Computed values

crystal	system	theory	remark	¹³C isotropic hyperfine parameter a_iso [MHz]	¹³C anisotropic hyperfine parameter b (A∥ = a + 2b) [MHz]	net unpaired spin inside the atomic Voronoi polyhedron [electrons]	site-projected net spin of s character (PAW sphere) [electrons]	l = 1 component of the spin population in the atom's PAW sphere [electrons]
4H-CSi	substitutional Co on the Si site (Co_Si), 4H polytype, charge -1, spin 2, on the hexagonal site of Si, about Cs symmetry, nucleus: C with 3 Si at 1.84 to 1.85 Å and 1 Co at 2.00 Å, 2.0 Å from the atom with the most spin	HSE06 hybrid DFT	the ground state is unsure	9.72	3.59	0.160	0.007	0.073